Computed values

At the ωB97X-D3(BJ) level, the gas-phase ligand exchange Ru(CH3)Cp(CO)2 + AlH3 → RuH(CH3)(CO)2 + AlH2Cp shows a change in entropy from reactants to products at 298 K and 1 bar of 63.0 J/(mol K) and a zero-point energy correction to the reaction enthalpy of -1.0 kJ mol⁻¹. At the ωB97X-D3(BJ) level, the gas-phase reaction MoOCl4 + SiH(OSiH3)3 → MoO(Si(OSiH3)3)Cl3 + HCl (second reactant: a molecular model of a hydride; surface modeled: silica) (remark: a species has a lower, rearranged form) shows a change in entropy from reactants to products at 298 K and 1 bar of -34.0 J/(mol K) and a zero-point energy correction to the reaction enthalpy of -4.4 kJ mol⁻¹.